| Crystal | Theory | Interfacial spacing d [Å] |
|---|---|---|
| Co (0001) bonded to Al-ended Ti2AlC (0001) | r2SCAN+rVV10 | 2.03 |
| CuPd (110) bonded to WO3 (010) | r2SCAN+rVV10 | 1.55 |
| Pt (111) bonded to MgO (001) | r2SCAN+rVV10 | 2.54 |
| Pt(111) on SrF2(110) (fluorite structure) | r2SCAN+rVV10 | 2.54 |
| Nb (110) bonded to CoSi (001) | r2SCAN+rVV10 | 1.95 |
| Au (001) bonded to LiF (001) | r2SCAN+rVV10 | 2.93 |
| Rh (001) bonded to baddeleyite-structured ZrO2 (111) | r2SCAN+rVV10 | 1.52 |
| Pb (111) bonded to polar orthorhombic hafnia-structured ZrO2 (100) | r2SCAN+rVV10 | 2.73 |
| CoAl (110) bonded to Hf-ended SrHfO3 (010) | r2SCAN+rVV10 | 1.49 |
| Ir (111) bonded to rutile-structured GeO2 (110) | r2SCAN+rVV10 | 2.01 |
| Cr (110) bonded to ZnO (10−10) | r2SCAN+rVV10 | 1.20 |
| Ir (111) bonded to MgCO3 (10−14) | r2SCAN+rVV10 | 2.40 |